formula & case & theory & remark & result \\
\hline
(101) surface of α-cristobalite SiO2 with 4.9 fluorine atoms per square nanometer & etch step (*O)3SiF + HCl(g) → (*O)2SiClF + *OH (HCl breaking the Si-O back bond), cell area 1.63 nm² & r2SCAN+rVV10 & so low a frequency is only rough & lower limit of the transition-state imaginary vibrational frequency 174 cm-1 \\
Cl/NH-terminated β-Si3N4(0001) (6.0 Cl/nm², 6.0 NH/nm²) & etch step (*N)2(*NH)SiCl + H2O(g) → (*N)2(*NH)Si(OH) + HCl(g) (H2O replacing Cl), cell area 1.50 nm² & r2SCAN+rVV10 & so low a frequency is only rough & lower limit of the transition-state imaginary vibrational frequency 124 cm-1 \\
bare Si(100) in the p(2×2) buckled-dimer reconstruction & reaction PH2(tBu) → PH2* + tBu* (PH2(tBu) = (tert-butyl)phosphine), surface cell area 1.18 nm² & r2SCAN+rVV10 & - & TS imaginary frequency (lower bound) 201 cm-1 \\
fluorinated monoclinic ZrO2(-111), with 18.0 F per nm² & etch step *ZrF5 + HCl(g) → *ZrF5-Cl + H (on 1 O) (HCl splitting its H-Cl bond), cell area 1.33 nm² & r2SCAN+rVV10 & the surface is metastable, as it has a lower form; so low a frequency is only rough & lower limit of the transition-state imaginary vibrational frequency 27 cm-1 \\
H-Ge(111) surface with each top Ge atom singly terminated & etch step (*Ge)3GeH + HF(g) + HF(g) → (*Ge)3GeF + HF(g) + H2(g) (HF replacing H, with a second HF as the proton's relay), cell area 1.25 nm² & r2SCAN+rVV10 & - & lower limit of the transition-state imaginary vibrational frequency 670 cm-1 \\
a-Al2O3 slab with 7.2 surface OH per nm² & reaction C3H9Si* + H2O → C3H10OSi + H* at a full inhibitor layer of (dimethylamino)trimethylsilane (bound by SiMe3(NMe2) + H* → SiC3H9* + C2H7N; 2.7 per nm²), surface cell area 1.11 nm² & r2SCAN+rVV10 & one patch of a glass that a learned potential made; the slab has a lower form & TS imaginary frequency (lower bound) 169 cm-1 \\
Si0.5Ge0.5(100)-(2×1) with its dimer atoms each bearing one H & etch step (*Ge)2(*SiH)Ge(OH) + H2O(g) + H2O(g) → (*Ge)2Ge(OH)2 + *SiH2 + H2O(g) (H2O breaking the Ge-Si dimer bond, with a second H2O as the proton's relay), 1.22 nm² supercell & r2SCAN+rVV10 & one random arrangement of the alloy; the saddle covers only part of the step & lower limit of the imaginary vibrational frequency at the transition state 239 cm-1 \\
hydroxylated monoclinic HfO2(-111), with 2.3 terminal OH, 2.3 bridging OH and 2.3 H2O per nm² & reaction O-H* + SiMe3(NMe2) → O-SiMe3* + HNMe2 (first ligand exchange), cell area 1.31 nm² & r2SCAN+rVV10 & so low a frequency is only rough & lower limit of the transition-state imaginary vibrational frequency 85 cm-1 \\